DFT results

According to DD-PBE0 on HSE06 geometries, the N interstitial in monoclinic zirconium oxide (+2 charge state, S = 1/2, symmetry close to C1) has a combined contribution of all nitrogen atoms to the net spin magnetisation of 0.66 electrons, a combined contribution of all oxygen atoms to the net spin magnetisation of 0.32 electrons and a combined contribution of all zirconium atoms to the net spin magnetisation of 0.02 electrons.
According to HISS, near-interface regular Hf–O bond, a-HfO2 on a-In2O3 (2.0 Å into the amorphous HfO2 from interface 1, total charge 0, reaction: among the atoms of Hf-O + HF, a step that breaks O-H and forms O-H) (remark: one path at one site in one model; an end point may not be fully relaxed; not checked against measurements) has a reaction energy of 0.51 eV.
At the DFT-r2SCAN level, an O atom (neighbours In at 2.13 Å (which has 4 O), In at 2.14 Å (5 O), In at 2.20 Å (6 O), In at 2.23 Å (6 O); 3.53 Å from the defect) at an O vacancy holding one H (charge 0; as H on metal; the missing O was bonded to 2 In and 1 Zn; nearest metals In at 2.0 Å, In at 2.0 Å, Zn at 3.0 Å, Zn at 3.3 Å and In at 3.7 Å) in a-InZnO (In:Zn = 2:1) (remark: not checked against measurements; a learned potential made the glass; it may ionize in a larger cell; this form is never the stable one in HSE06) shows a ¹⁷O isotropic hfcc of -43.7 MHz, a ¹⁷O hyperfine principal value (smallest in magnitude) of -33.5 MHz, a ¹⁷O HFC tensor principal value of intermediate magnitude of -33.7 MHz and a largest-magnitude principal value of the ¹⁷O hyperfine tensor of -63.8 MHz.
At the DFT-HSE06 level, oxygen vacancy, low-density amorphous InGaZnO4, 4.75 g/cc (mean of 4 O sites, each with 2 In + 1 Ga nearest neighbours) (remark: a learned potential made the glass; probably too shallow; leaves out levels buried in the valence band) shows an ε_def − E_CBM (occupied Kohn-Sham level), q = 0 of -1.93 eV.
According to PBEsol (partly with r2SCAN force constants) + T-matrix and Boltzmann transport, an In-for-Ga substitution in zinc-blende gallium monophosphide (neutral, defect concentration 1 × 10²⁰ cm⁻³) (remark: the same calculation in r2SCAN missed its lab check) has a mean phonon-defect scattering rate τ⁻¹ at 0.5 THz from the force-constant perturbation VK alone of 0.0011 ns⁻¹, a mean phonon-defect scattering rate τ⁻¹ at 1 THz from the force-constant perturbation VK alone of 0.021 ns⁻¹, a mean phonon-defect scattering rate τ⁻¹ at 1.5 THz from the force-constant perturbation VK alone of 0.17 ns⁻¹, a mean phonon-defect scattering rate τ⁻¹ at 2 THz from the force-constant perturbation VK alone of 1.7 ns⁻¹ and a mean phonon-defect scattering rate τ⁻¹ at 3 THz from the force-constant perturbation VK alone of 17 ns⁻¹.
At the BEEF-vdW on rev-vdW-DF2 geometries level, an ordered monolayer of the thiol C6H6S (R-SH → RS* + ½ H2, R = phenyl) on pristine (0001) facet of Ru (Γ = 3.97 molecules nm⁻², 2/cell) (remark: this kind of calculation missed its lab check; such changes were mostly too negative) shows a work function shift ΔΦ on coating of -1.91 eV.
According to DFT-r2SCAN, Rh6Sn5B2 (P-62m) (r2SCAN structure) has a ballistic conductance per unit area across the (0001) plane of 0.346 ×10¹⁵ S/m², a ballistic conductance per unit area across the (10-10) plane of 0.307 ×10¹⁵ S/m², a ballistic conductance per unit area across the (11-20) plane of 0.315 ×10¹⁵ S/m² and a ballistic conductance per unit area across the (10-11) plane of 0.323 ×10¹⁵ S/m².
At the DFT-HSE06 level, Pt on Ge's site in diamond-cubic Ge (Fd-3m) (net spin 1 μB at charge +1 and 0 μB at charge 0) (remark: the spin is unsure; such values missed their lab check) shows an emission bandwidth at 0 K for electron capture by a center of charge +1 of 0.09 eV.
According to harmonic transition-state theory on r2SCAN+rVV10//rev-vdW-DF2, the acetylacetonate detachment step Al(C5H7O2)I* → AlI* + C5H7O2* on CoAl(110) (Al/Co-terminated) (acac: acetylacetonate) (remark: the same calculation in rev-vdW-DF2 missed its lab check on barriers; a pose with a barely broken bond is lower; the saddle has no imaginary mode on a rigid slab; DFT didn't follow the whole path; the slab's lower magnetic state isn't used) has a log10 kf(200 °C) in s⁻¹ of 1.4, a log10 kf(300 °C) in s⁻¹ of 3.1 and a log10 kf(400 °C) in s⁻¹ of 4.2.
At the PBE0-D3(BJ)//ωB97X-D3(BJ) level, dissociative ionization of gaseous HNiPr2 by electron impact to give CH3CHNHCH(CH3)2 + CH3⁺ + 2 e⁻ (parent molecule: diisopropylamine) shows an Eth (thermochemical, 0 K) of 13.24 eV.
At the DFT-HSE06 level, BaMg2Si2 (I4/mmm) (r2SCAN structure) shows a ballistic conductance per unit area across the (001) plane of 0.0851 ×10¹⁵ S/m², a ballistic conductance per unit area across the (100) plane of 0.106 ×10¹⁵ S/m², a ballistic conductance per unit area across the (110) plane of 0.107 ×10¹⁵ S/m², a ballistic conductance per unit area across the (101) plane of 0.106 ×10¹⁵ S/m² and a ballistic conductance per unit area across the (111) plane of 0.106 ×10¹⁵ S/m².
According to DFT-r2SCAN, the Σ11 (332)[1-10] symmetric tilt grain boundary in CsCl-type NiAl (remark: not checked against measurements) has an interfacial energy of the grain boundary of 0.906 J m⁻² and an excess volume per area, ΔV/A of 0.33 angstrom.
According to transition-state theory on HSE06-D3(BJ)//r2SCAN+rVV10, tetrakis(dimethylamido)hafnium adsorbed on a full inhibitor layer of ethanethiol (bound by EtSH + OH* → C2H5S* + H2O; 3.3 per nm²) on amorphous HfO2 with 6.7 OH per 100 Å² of surface (1.19 nm² slab cell, gas phase at 10 Pa) (remark: not checked against measurements; one patch of a glass that a learned potential made; with estimated vibrations) has a log10(θ) at adsorption-desorption equilibrium for the intact molecule, 250 °C, reactions ignored of -13.6.
At the G0W0@r2SCAN + r2SCAN relaxation energies level, the F interstitial in α-aluminium oxide (remark: a lower state may be missing; an unsure finite-size correction; the carriers may be the host's own; a charge may not be stable; the host's gap may be too narrow; the carriers probably lie mostly on the host's atoms; not converged with the cell's size; not checked against measurements) shows a (+3/+2) level relative to the valence band maximum of 0.94 eV.
At the r2SCAN+rVV10 level, one Re atom on unsupported monolayer 1H-MoS2 with a 21.8° tilt boundary of pentagon-heptagon pairs, S-S bonded (at the relaxed adatom position) (remark: this method missed its lab check) shows a vertical distance from the sheet midplane of 0.00 angstrom.
At the ωB97M-V//ωB97X-D3(BJ) level, the gas-phase dissociative ionization e⁻ + ZrCl2(NEtMe) → ZrCl2 + NEtMe⁺ (rearranged) + 2 e⁻ (remark: not checked against measurements) shows an Eth (thermochemical, 0 K) of 9.27 eV.
At the r2SCAN+rVV10 level, the reaction Si-Si + H2 → Si-H + H-Si of one molecule with one Si-Si bond in amorphous Si:H at 10 at.% H concentration (cell composition H12Si108) (at one 2.36 Å bond picked as typical, with the attacked Si bonded to 4 Si, and the leaving Si to 4 Si at angles of 88°, 102° and 111° to the bond, with the molecule beside it, before it reacts) (remark: a learned potential made the glass) shows a Bader atomic charge Q of the attacked silicon centre of -0.01 e, a Bader charge of the leaving silicon of 0.04 e, a Bader charge of the molecule's attacking hydrogen of -0.01 e and a Bader charge q(H) of the transferred atom of -0.06 e.
According to DFT-PBEsol, HfO2 with the monoclinic P21/c structure, Y acceptors on 6.25% of the cation sublattice, O-site vacancies (1.56%) providing charge compensation (Hf30Y2O63 SQS supercell, one configuration, matched to the polar phase's (001) plane at -1% biaxial strain, own lowest-energy orientation) (remark: not checked against measurements) has an average low-frequency dielectric constant at constant strain of 17.6, a static εzz at fixed strain, z along the film normal, the long axis along z and the twofold axis normal to z of 15.1, an ε∞ (mean) of 4.92, a smallest principal value of εr^S (static) of 14.8, an intermediate principal low-frequency dielectric constant at constant strain, ionic plus electronic of 18.6 and a largest principal static dielectric constant at fixed strain of 19.3.
According to HSE06 on r2SCAN geometries, a Zn atom (neighbours O at 1.87, 1.88 and 1.99 Å; nearest metal Ga at 2.98 Å; 1.96 Å from the defect) at an O vacancy (charge +1; the missing O was bonded to 1 Ga and 2 Zn; nearest metals Ga at 1.8 Å, Zn at 2.0 Å, Zn at 2.8 Å, Zn at 3.0 Å and Zn at 3.3 Å) in amorphous In-Ga-Zn oxide (In:Ga:Zn = 2:1:1) (remark: a learned potential made the glass; this form is never the stable one in HSE06) has a s-projected atomic spin population (PAW sphere) of 0.007 electrons, a p contribution to the atom's net spin in its projector augmented-wave (PAW) sphere of 0.025 electrons and a d component of the site-projected spin magnetisation (PAW sphere) of 0.018 electrons.
At the optB88-vdW//r2SCAN+rVV10 level, the reaction [C4H9O3P]H* + HfCl4 → [C4H9O3P]HfCl3* + HCl at a full inhibitor layer of butylphosphonic acid (bound by BuPO3H2 → PC4H10O3* + ½ H2; 5.6 per nm²) on bare TiN(100) (1.78 nm² cell) (remark: not checked against measurements; from a constrained structure, not a true saddle) shows a ΔE‡ relative to the separated reactants of 4.68 eV.
At the PBEsol + Boltzmann transport with a constant mean free path level, Nb4 Ni1 Si1 (P4/mcc) (structure optimized with r2SCAN) (remark: not checked against measurements) shows an orbital MR (B ⊥ I, Bλ = 100 T nm, three-axis average) of 4.0 %, an orbital MR (B ⊥ I, Bλ = 1000 T nm, three-axis average) of 81 %, an orbital magnetoresistance with field parallel to current (average of three axes, B times mean free path = 100 T nm) of 1.7 % and an orbital magnetoresistance with field parallel to current (average of three axes, B times mean free path = 1000 T nm) of 25 %.
At the DFT-r2SCAN level, a B-for-N substitution in sinoite (disilicon dinitride oxide) shows a boron Bader net charge at a total defect charge of -2 of -2.98 e.
According to DFT-r2SCAN, the O-site N dopant in amorphous InGaZnO (In/Ga/Zn = 2/1/2) (charge -1, as a nitride ion, with N bonded to Zn at 2.01 Å, In at 2.05 Å, Zn at 2.08 Å, In at 2.11 Å) (remark: a learned potential made the glass; in a larger cell the conduction band may take its electrons) has a harmonic frequency of the defect's highest localized mode with the host clamped of 707 cm^-1 and a Bader charge of that N of -1.52 e.
At the optB88-vdW//rev-vdW-DF2 level, SiH2(ads) on PtSi(011) (b < a < c setting) with outermost Si layer (remark: the same calculation in rev-vdW-DF2 missed its lab check) shows a formation energy referenced to gas-phase SiH4 and H2 of -0.48 eV.